Calculated properties

Calculations on KInOSe [#25] (uniaxially strained by -2.4% along [100]) with PBEsol yield an electronic density of states near the Fermi level (within about 0.2 eV) of 0.171 states/eV per atom, an average Fermi velocity of 3.369 10⁵ m/s, an energy relative to the unstrained structure of 3.789 meV atom⁻¹ and an axial stress under uniaxial loading (tensile positive) of -1.857 GPa.

With PBEsol, we obtain for MoP [#109] an electronic density of states near the Fermi level (within about 0.2 eV) of 0.593 states/eV per atom, an average Fermi velocity of 4.082 10⁵ m/s, a polycrystalline shear modulus in the Voigt-Reuss-Hill approximation of 121.0 GPa, a Hill Young's modulus E_H of 310.8 GPa, a C11 of 407.1 GPa and a C12 of 179.4 GPa.